Calculations on aluminum diboride(11-20) surface (No. 191) (6.0 Å thin film) with PBEsol yield an electron work function of 4.90 eV.

Calculations on palladium monosilicide(001) surface (No. 59) (15.0 Å thin film) with vdW-DF yield an electron work function of 4.06 eV.

With PBEsol, we obtain for the (11-20) surface of Lu2Pt2BiSb (R3m) (4.6 Å film) an electron work function of 3.64 eV.

Calculations on the (110) surface of TaP (I41md) (8.3 Å film) with PBE yield an electron work function of 4.00 eV.

Calculations on titanium aluminide(11-20) surface (No. 187) (10.1 Å thin film) with PBE yield an electron work function of 3.45 eV.

With PBEsol, we obtain for Ir1 Pt1 Si2(010) surface (No. 11) (3.5 Å thin film) an electron work function of 4.70 eV.

With PBEsol, we obtain for ordered Sn0.5Ge0.5(10-10) surface (No. 164) (7.4-Å-thick slab passivated with hydrogen) an electron work function of 4.26 eV.

With r2SCAN, we obtain for B2 TiCo(110) surface (10.5 Å thin film) (remark: doubtful) an electron work function of 4.16 eV.

Calculations on Ba1 Hg1 Pb1(001) surface (No. 12) (18.3 Å thin film) with r2SCAN+rVV10 yield an electron work function of 2.88 eV.

Calculations on Ge2 La1 Mn2(101) surface (No. 139) (11.3 Å thin film) with PBE yield an electron work function of 4.29 eV.

Calculations on Ni1 Si2 Ti1(100) surface (No. 31) (5.7 Å thin film) with vdW-DF2 yield an electron work function of 4.40 eV.

With PBEsol, we obtain for the (100) surface of Y2Ni2Ge (Immm) (4.1 Å film) an electron work function of 3.37 eV.

With PBE, we obtain for a (100)-oriented film of titanium monosilicide (thickness t ≈ 10 Å) an electron work function of 2.81 eV.

Calculations on a (100) film of HgIn2 (about 9 Å thick, with Ag for the outermost Hg) with vdW-DF-cx yield an electron work function of 3.78 eV.

With PBE, we obtain for rock-salt aluminum arsenide(001) surface (No. 225) (13.1 Å thin film) an electron work function of 4.65 eV.

Calculations on an ultrathin sheet of Ge1 Se1 Te1 with PBE yield an electron work function of 5.15 eV.